{"formula": "gas-phase dissociation Hf(NMe2)3(OEt)⁺ → Hf(NMe2)3 + OEt⁺ (rearranged)", "xc": "ωB97M-V//ωB97X-D3(BJ)", "remark": "not checked against measurements", "energy change on dissociation at 0 K [eV]": 4.58}
{"formula": "gas-phase dissociation BCl2(OSiMe3)⁻ → BCl(OSiMe3) + Cl⁻", "xc": "ωB97M-V//ωB97X-D3(BJ)", "remark": "not checked against measurements; the ion is at best metastable; a dipole-bound anion wouldn't show in this basis", "energy change on dissociation at 0 K [eV]": 1.36}
{"formula": "gas-phase dissociation SiMeBr2⁺ → SiMeBr + Br⁺", "xc": "ωB97M-V//ωB97X-D3(BJ)", "remark": "not checked against measurements", "energy change on dissociation at 0 K [eV]": 7.14}
{"formula": "the gas-phase dissociation SiH3(StBu)⁻ → SiH3 + StBu⁻", "xc": "ωB97M-V//ωB97X-D3(BJ)", "remark": "not checked against measurements; the ion is at best metastable", "energy change on dissociation at 0 K [eV]": 0.99}
{"formula": "gas-phase dissociation ZrCp(NH2)⁻ → ZrCp + NH2⁻", "xc": "ωB97M-V//ωB97X-D3(BJ)", "remark": "not checked against measurements; a ground state's spin is unsure", "energy change on dissociation at 0 K [eV]": 4.15}
{"formula": "gas-phase dissociation Zn(CH2SiMe3)Cl⁺ → ZnCl + CH2SiMe3⁺ (rearranged)", "xc": "ωB97M-V//ωB97X-D3(BJ)", "remark": "not checked against measurements", "energy change on dissociation at 0 K [eV]": 0.45}
{"formula": "gas-phase dissociation SiMe2Cl2⁻ → SiMeCl2⁻ + CH3", "xc": "ωB97M-V//ωB97X-D3(BJ)", "remark": "not checked against measurements; the ion is at best metastable", "energy change on dissociation at 0 K [eV]": 1.58}
{"formula": "gas-phase dissociation WCl5(PMe3)⁺ → WCl5 + PMe3⁺", "xc": "ωB97M-V//ωB97X-D3(BJ)", "remark": "not checked against measurements; far from the other functionals", "energy change on dissociation at 0 K [eV]": 1.35}
{"formula": "gas-phase dissociation TiEtCl⁻ (rearranged) → TiEt + Cl⁻", "xc": "ωB97M-V//ωB97X-D3(BJ)", "remark": "not checked against measurements; a ground state's spin is unsure", "energy change on dissociation at 0 K [eV]": 2.15}
{"formula": "the gas-phase dissociation TaCl5(OH2)⁺ → TaCl4(OH2)⁺ + Cl", "xc": "ωB97M-V//ωB97X-D3(BJ)", "remark": "not checked against measurements", "energy change on dissociation at 0 K [eV]": 0.66}
{"formula": "gas-phase dissociation As(OEt)⁺ → As + OEt⁺ (rearranged)", "xc": "ωB97M-V//ωB97X-D3(BJ)", "remark": "not checked against measurements", "energy change on dissociation at 0 K [eV]": 1.18}
{"formula": "the gas-phase dissociation CHFBr⁺ → CFBr⁺ + H", "xc": "ωB97M-V//ωB97X-D3(BJ)", "remark": "not checked against measurements", "energy change on dissociation at 0 K [eV]": 4.80}